Simulation summary

Q: What does HSE06 ΔSCF on r²SCAN+rVV10 geometries give for a C atom (in C3H9HfNO; bonded to 3 H and N) of the adsorbed product of the step (O)2Hf(NEtMe)2* + H2O → (O)2Hf(NEtMe)(OH)* + HNEtMe (earlier: Hf(NEtMe)4 binds at O-H and loses NEtMe as HNEtMe, then the grafted group loses NEtMe as HNEtMe to another O-H) on amorphous SiO2 with 4.1 OH per nm² (coverage 0.69 per nm²) (remark: not checked against measurements; one small patch, and a learned potential made the glass; the surface is metastable, as it has a lower form; the product may have lower forms)?
A: The C 1s core-electron binding energy (CEBE) relative to that of C with 3 H and one N as bonded neighbors in the free TEMAH molecule is 0.21 eV.

Task: estimate the r²SCAN on r²SCAN+rVV10 geometries result for a surface Ta atom (bonded to 5 N, and to F of the adsorbate; 0.5 Å below the adsorbate-free surface's top heavy atom; one of 4 alike) beside reacted SF6 (split into F2S (on Ta) and 4 × F (on Ta)) on bare cubic TaN(100), distorted (coverage 0.65 per nm²) (remark: the thin slab distorts; the surface is metastable, as it has a lower form; other products may be lower).
Answer: ground-state QTAIM charge of Ta 2.18 e, atoms-in-molecules (AIM) charge on Ta with the core vacancy present and its charge counted 1.70 e and spread of the Ta 4f7/2 initial-state shifts across like atoms (highest minus lowest) 0.32 eV

Q: What does rev-vdW-DF2 give for the band of the scissor of NH2 bonded to Si (one mode per cell) at the reacting site before the step N-H* + SiH2I2 → N-SiH2I* + HI on β-Si<sub>3</sub>N<sub>4</sub>(0001) surface terminated with 6.0 NH<sub>2</sub> and 6.0 NH per nm² (cell covering 1.5 square nanometres) (remark: such values missed their lab check in r2SCAN+rVV10)?
A: The vibrational frequency in the harmonic approximation is 1479 cm⁻¹.

Q: What does ωB97M-V//ωB97X-D3(BJ) give for the dissociation of RhO(OH)⁻ into Rh(OH) and O⁻ in the gas phase (remark: not checked against measurements; unsure, as CCSD(T) disagrees)?
A: The ΔE<sub>diss</sub>(0 K) is 4.73 eV.

Q: What does HSE06 give for an O vacancy near the interface of amorphous HfO2 on amorphous InGaZnO4 (5.1 Å into the amorphous InGaZnO4 from interface 1, at a site bonded to 2 Ga + 1 In + 1 Zn) (remark: one site in one model; one charge is only metastable; the defect moves or rebonds away from this site; not converged with the cell's size; a lower structure may be missing; this method missed its lab check)?
A: The (+2/+1) charge transition level above the VBM of amorphous InGaZnO<sub>4</sub> is 4.47 eV, the E<sub>C</sub> − E<sub>t</sub> (+2/+1, a-InGaZnO<sub>4</sub>) is -1.85 eV, the (+2/+1) charge transition level above the VBM of amorphous HfO<sub>2</sub> is 4.23 eV and the E<sub>C</sub> − E<sub>t</sub> (+2/+1, a-HfO<sub>2</sub>) is 1.32 eV.

Task: estimate the ωB97M-V/SMD//B3LYP-D4 with no outer waters result for the aqueous [MoCl(OH)(H<sub>2</sub>O)<sub>4</sub>]⁺ ion (octahedrally coordinated, quartet spin state).
Answer: IAO-derived charge on the molybdenum atom 1.41 e, IAO partial charge on coordinated Cl -0.60 e, IAO charge on the hydroxide ligand -0.56 e, IAO charge per coordinated H2O (avg.) 0.19 e, maximum hydrogen IAO charge 0.444 e and atomic spin population of molybdenum 2.81

Q: What does scalar-relativistic ωB97M-V give for an isolated pair of neutral Ni and W atoms (lowest electronic state found, head-on collision, by centre-of-mass energy) (remark: not checked against measurements; lacks spin-orbit coupling, which matters here)?
A: The r<sub>min</sub> at 1 eV is 1.775 Å, the r<sub>min</sub> at 3 eV is 1.668 Å, the r<sub>min</sub> at 10 eV is 1.488 Å, the r<sub>min</sub> at 30 eV is 1.289 Å and the r<sub>min</sub> at 100 eV is 1.059 Å.

Q: What does HSE06 ΔSCF on r²SCAN+rVV10 geometries give for a surface O atom (bonded to 2 H and In; donating an H bond to Cl, donating an H bond to O; 0.2 Å above the adsorbate-free surface's top heavy atom) beside intact adsorbed BCl3 on amorphous InGaZnO<sub>4</sub> surface with OH at an areal density of 6.9 nm⁻² (0.86 nm⁻² coverage) (remark: its lab check passed, but had no case like this; one small patch, and a learned potential made the glass; the surface is metastable, as it has a lower form; a bond of the surface opens)?
A: The oxygen 1s ionisation energy referred to the adsorbate-free surface's vacuum level after calibration against a single measured line is 538.57 eV and the E<sub>B</sub>(O 1s) − E<sub>B</sub>(substrate O 1s) is 4.04 eV.